HSE06 predicts that AgZnGaS3 [I-42d] has a theoretical least direct gap of 2.34 eV, a theoretical band gap with spin-orbit coupling of 2.33 eV, a density of 4.45 g/cm³ and an energy above competing phases of 16 meV/atom.

r²SCAN predicts that the (10-10) BaY6Mg2O12 surface [P-6, no. 174] (remark: perhaps lowered by a distortion) has a surface energy of 0.99 J/m2.

r²SCAN gives Zr2Zn2Al [I4/mmm, no. 139] an energy of formation of -0.36 eV/atom.

r2SCAN+rVV10 gives the (30-1) surface of Cu2In2Se3S [C2] a surface energy of 0.62 J/m2.

r2SCAN+rVV10 gives the (103) surface of Mg2CdZnSe4 [I-42m] a surface energy of 0.71 J/m2.

Meep, on r2SCAN+rVV10 with the gap of HSE06 predicts that Ag2HgSiS4 [I-42m, no. 121] has a wire-grid extinction ratio at 248 nm of 29.2 dB and a wire-grid transmittance at 248 nm of 45 %.

As measured, BeTe (F-43m) has a band gap of 2.8 eV (indirect). DD-RSH-CAM with spin-orbit coupling gives BeTe (beryllium telluride) [F-43m, no. 216] a theoretical band gap of 2.64 eV.

r²SCAN predicts that Sc2InTe [P63/mmc] has a volume of 25.5 Å³/atom.